Compound, Space group, System, Functional, Remark, Strain energy [meV atom⁻¹], Mean in-plane stress σ∥ (positive = tensile) [GPa]
ZnCr2O4, Fd-3m, "+2.4% biaxial strain in the (001) plane, other dimensions held", MACE-MPA-0 (machine-learned potential), not the ground state, 13.21, 7.759